* AlCu (001) surface [Pmmn, no. 59], 5.2 Å thick film: DFT (PBE) DOS within ~0.2 eV of EF 0.333 states/eV per atom
* ZrTa2C3 [P21/m], (100) surface, 5.5 Å film: DFT (PBEsol) DOS within ~0.2 eV of EF 0.491 states/eV per atom
* B2 CoFe [Pm-3m], (110) surface, 11.9 Å film: DFT (PBEsol) DOS within ~0.2 eV of EF 0.625 states/eV per atom, spin polarization near EF -50.91 %, largest atomic spin magnetic moment 2.851 μB
* W₂Mo₅ (001) surface [C2/m, no. 12], 15.7 Å thick film: r²SCAN+SOC DOS within ~0.2 eV of EF 0.659 states/eV per atom